Calculated properties

formula; system; theory; remark; mean nearest-neighbor distance of Mn [Å]; displacement of Mn from the lattice site [Å]; magnetic moment per dopant [μB]; mean nearest-neighbor distance of the replaced atom in the undoped host [Å]; mean linear lattice strain if the cell were freed [%]; linear lattice strain per dopant density [Å³]
InP (F-43m) with Mn replacing 3.12% of the In atoms (6.1×10²⁰ cm⁻³); ordered array of neutral impurities with -43m local symmetry, at the pure host's r2SCAN+rVV10 lattice parameters; r²SCAN; not checked against measurements; 2.427; 0.00; 4; 2.549; -0.201; -3.28